Task: estimate the LDA result for ordered W<sub>0.5</sub>Mo<sub>0.5</sub>S<sub>2</sub> [R3m].
Answer: hole mass (harmonic mean over directions) 0.637 m_e

Task: estimate the PBE result for Zr<sub>3</sub>GeO<sub>8</sub> [Amm2] (remark: doubtful).
Answer: hole mass (harmonic mean over directions) 1.837 m_e

Q: What does PBE give for ordered Mg<sub>0.2</sub>Zn<sub>0.8</sub>O [R-3m] (remark: doubtful)?
A: The hole mass (harmonic mean over directions) is 1.113 m_e.

Q: What does LDA give for Rb2GeSe3 [C2/m] (+3% biaxial strain in the (001) plane, other dimensions held) (remark: doubtful)?
A: The hole mass (harmonic mean over directions) is 1.919 m_e.

Q: What does PBEsol give for SnHfMg<sub>4</sub>Si<sub>2</sub>N<sub>8</sub> [P1] (remark: doubtful)?
A: The hole mass (harmonic mean over directions) is 2.693 m_e.

Task: estimate the revPBE result for Al<sub>2</sub>GaInO<sub>6</sub> [R3] (remark: doubtful).
Answer: hole mass (harmonic mean over directions) 1.652 m_e

Q: What does LAK give for LiLaMo2O8 [I-4] (remark: doubtful)?
A: The hole mass (harmonic mean over directions) is 2.264 m_e.

Q: What does r2SCAN give for elpasolite BiNaCs<sub>2</sub>F<sub>6</sub> (constrained to the Cs<sub>2</sub>NaYF<sub>6</sub> lattice)?
A: The hole mass (harmonic mean over directions) is 5.611 m_e.

Q: What does r²SCAN+D3(BJ) give for W<sub>4</sub>SSe<sub>6</sub>Te [Cm] (biaxial ε<sub>∥</sub> = -0.75%, (100) plane)?
A: The hole mass (harmonic mean over directions) is 0.941 m_e, the energy relative to the unstrained cell is 1.796 meV/atom and the mean in-plane stress, positive in tension is -1.798 GPa.

Task: estimate the PBE result for TiZrSn<sub>2</sub>O<sub>4</sub>S<sub>2</sub> [I4mm].
Answer: hole mass (harmonic mean over directions) 0.355 m_e

Task: estimate the PBEsol result for 2H-copper indium oxide (remark: doubtful).
Answer: hole mass (harmonic mean over directions) 2.586 m_e

Q: What does PBEsol give for AlGa<sub>2</sub>P<sub>2</sub>Sb [Imm2] (biaxial ε<sub>∥</sub> = -0.75%, (001) plane)?
A: The hole mass (harmonic mean over directions) is 0.186 m_e, the energy relative to the unstrained cell is 0.925 meV/atom and the mean in-plane stress, positive in tension is -0.876 GPa.

Q: What does r2SCAN give for orthorhombic TiLa<sub>2</sub>O<sub>5</sub> (biaxial ε<sub>∥</sub> = -2%, (001) plane)?
A: The hole mass (harmonic mean over directions) is 2.362 m_e.

Q: What does PBEsol give for BaSrZr2O6 [Amm2] (remark: doubtful)?
A: The hole mass (harmonic mean over directions) is 1.301 m_e.

Task: estimate the r2SCAN result for Al<sub>2</sub>YLaO<sub>6</sub> [I-42m] (external pressure of 1.5 GPa) (remark: doubtful).
Answer: hole mass (harmonic mean over directions) 1.122 m_e

Q: What does PBE give for magnesium titanate (MgTiO<sub>3</sub>) [I4/mcm] (remark: doubtful)?
A: The hole mass (harmonic mean over directions) is 0.629 m_e.

Task: estimate the LDA result for indium fluoride (InF<sub>3</sub>) [Pm-3m] (-3.6% biaxial strain in (001), no Poisson relaxation) (remark: doubtful).
Answer: hole mass (harmonic mean over directions) 2.886 m_e

Q: What does PBE give for SeSnO<sub>4</sub> [Cmmm]?
A: The hole mass (harmonic mean over directions) is 0.663 m_e.

Q: What does rev-vdW-DF2 give for PbAg<sub>2</sub>PI [P3m1]?
A: The hole mass (harmonic mean over directions) is 0.333 m_e, the shear modulus (Hill average) is 15.55 GPa, the Young's modulus (Hill average) is 41.44 GPa, the elastic constant C11 is 67.60 GPa and the elastic constant C12 is 31.61 GPa.

Q: What does r2SCAN give for α-rhombohedral boron (biaxial ε<sub>∥</sub> = -1.6%, (10-10) plane)?
A: The hole mass (harmonic mean over directions) is 0.257 m_e.
In the lab, unstrained B (β-rhombohedral, R-3m) shows a hole mass of 1.8 m_e.

Task: estimate the r2SCAN result for TiSi<sub>3</sub>O<sub>8</sub> [C2/m] (constrained to the GeSi<sub>3</sub>O<sub>8</sub> lattice).
Answer: hole mass (harmonic mean over directions) 1.407 m_e

Q: What does PBE give for Sb<sub>2</sub>AsPO<sub>8</sub> [C2] (remark: doubtful)?
A: The hole mass (harmonic mean over directions) is 1.742 m_e.

Task: estimate the PBEsol result for ordered Sn<sub>0.25</sub>Si<sub>0.75</sub>C [P-43m] (under uniaxial strain of -0.8% in the [111] direction).
Answer: hole mass (harmonic mean over directions) 0.616 m_e, energy relative to the unstrained cell 1.019 meV/atom and uniaxial stress, positive in tension -3.465 GPa

Q: What does PBEsol give for Ca<sub>3</sub>BN<sub>2</sub>Br<sub>3</sub> [R32] (biaxial ε<sub>∥</sub> = +2%, (0001) plane)?
A: The hole mass (harmonic mean over directions) is 2.988 m_e, the energy relative to the unstrained cell is 2.598 meV/atom and the mean in-plane stress, positive in tension is 0.909 GPa.

Q: What does PBE+D3(BJ) give for Al<sub>2</sub>Ga<sub>6</sub>NP<sub>7</sub> [Pm]?
A: The hole mass (harmonic mean over directions) is 0.224 m_e.

Q: What does LDA give for ordered Ge<sub>2.5</sub>Si<sub>0.5</sub>N<sub>4</sub> [Pm] (under uniaxial strain of +0.5% in the [010] direction) (remark: doubtful)?
A: The hole mass (harmonic mean over directions) is 1.579 m_e.

Task: estimate the optB88-vdW result for TiGe<sub>2</sub>O<sub>6</sub> [C2] (under uniaxial strain of +1.5% in the [001] direction) (remark: doubtful).
Answer: hole mass (harmonic mean over directions) 4.259 m_e

Task: estimate the PBEsol result for Mg2AsCl [P3m1] (remark: doubtful).
Answer: hole mass (harmonic mean over directions) 0.297 m_e

Q: What does LDA give for CdCs₂SeSO₆ [R3m] (remark: doubtful)?
A: The hole mass (harmonic mean over directions) is 6.174 m_e.

Task: estimate the PBEsol result for CdSn2O3 [C2/m].
Answer: hole mass (harmonic mean over directions) 1.302 m_e

Task: estimate the PBEsol result for ordered InGa₀.₅Al₀.₅O₃ [R3] (+0.5% (112̄0) biaxial strain) (remark: doubtful).
Answer: hole mass (harmonic mean over directions) 1.814 m_e

Task: estimate the PBEsol result for ordered NaCl<sub>0.8</sub>Br<sub>0.2</sub> [I4/mmm] (remark: doubtful).
Answer: hole mass (harmonic mean over directions) 1.476 m_e